Computed values

compound; case; functional; remark; onset of the O K-edge absorption (where the cross-section reaches 0.25 Mb) [eV]; centroid of the O K-edge absorption (over 528 to 548 eV) [eV]; peak energy of the O K-edge absorption (1st of 3 peaks) [eV]; peak energy of the O K-edge absorption (2nd of 3 peaks) [eV]; peak energy of the O K-edge absorption (3rd of 3 peaks) [eV]
amorphous InGaZnO4 of low density (5.53 g/cm³); "O atom (neighbours Ga at 1.87 Å (which has 4 O), Ga at 1.91 Å (3 O), In at 2.12 Å (5 O); 3.0 Å from the defect) at an O vacancy (charge 0; the missing O was bonded to 1 In, 1 Ga and 1 Zn; nearest metals Ga at 1.5 Å, Zn at 1.7 Å, In at 2.1 Å, Ga at 2.8 Å and Ga at 3.3 Å), 1 eV broadening, energy scale calibrated to ZnO's measured peak"; r2SCAN with a full core hole; "such values missed their lab check; a learned potential made the glass"; 532.28; 538.33; 534.7; 541.5; 545.8